First-principles data

Calculations on a neutral Te interstitial in Hf4Se7Te [P3m1] (36-atom cell) with optB88-vdW yield a density of states within about 0.4 eV of the Fermi energy of 0.164 states/eV per atom.

Calculations on the (100) surface plane of orthorhombic ordered InP₀.₂As₀.₈ [No. 44] (4.3 Å thin film) with r2SCAN meta-GGA yield a calculated direct band gap of 1.904 eV.

Calculations on a Br dopant on a Se site (BrSe) in cubic Sc₄As₃Se [No. 221] (on 1 of 4 sublattice sites) with SCAN yield a density of states within about 0.4 eV of the Fermi energy of 0.269 states/eV per atom.

Calculations on the (100) surface plane of tetragonal Ti₂Pt₂Pd [No. 127] (14.6 Å thin film) with DFT-LDA (remark: doubtful: it includes the strain energy of another functional's geometry) yield a γ_surf of 2.26 J m⁻².